First-principles data

tetragonal InCuSn$_2$ in P4/mmm by r2SCAN -> formation energy 0.31 eV/atom
trigonal ordered PtS$_{1.5}$Te$_{0.5}$ in P3m1 by optB88-vdW -> formation energy -0.44 eV/atom